At the PBEsol level, CaAgO2 (space group Cmme) (uniaxially strained by +1.2% along [001]) shows a DOS within ~0.2 eV of EF of 0.183 states/eV per atom, a strain energy of 0.531 meV per atom and a uniaxial normal stress (compression negative) of 1.326 GPa. At the r²SCAN level, TaP (tantalum phosphide) (space group P-6m2) (in the MoP lattice) shows a DOS within ~0.2 eV of EF of 0.141 states/eV per atom. At the PBE level, TiMoRh3Co3 (space group P-4m2) shows a DOS within ~0.2 eV of EF of 0.748 states/eV per atom. According to vdW-DF-cx, CoCu (space group Cmmm) has a DOS within ~0.2 eV of EF of 1.026 states/eV per atom, a Fermi velocity averaged over the Fermi surface of 3.131 10⁵ m/s, a spin polarisation of the electronic states near the Fermi level of -67.16 % and a largest single-site spin moment (m_max) of 1.589 Bohr magnetons. At the PBEsol level, simple cubic arsenic shows a DOS within ~0.2 eV of EF of 0.422 states/eV per atom and a Fermi velocity averaged over the Fermi surface of 16.03 10⁵ m/s. At the PBE level, ZrWC (space group P3m1) (biaxially strained by -2.25% in the (11-20) plane, cell otherwise fixed) shows a DOS within ~0.2 eV of EF of 0.557 states/eV per atom, a Fermi velocity averaged over the Fermi surface of 2.252 10⁵ m/s, a strain energy of 26.21 meV per atom and an average in-plane stress (tensile positive) of -13.08 GPa. According to r²SCAN, body-centered cubic tin has a DOS within ~0.2 eV of EF of 0.566 states/eV per atom, a Fermi velocity averaged over the Fermi surface of 15.17 10⁵ m/s, a c11 of 38.72 GPa, a c12 of 56.14 GPa and a c44 of 16.38 GPa. At the revTPSS level, YAu2Tl (space group Fm-3m) (at 0.5 GPa) shows a DOS within ~0.2 eV of EF of 0.429 states/eV per atom and a Fermi velocity averaged over the Fermi surface of 8.616 10⁵ m/s.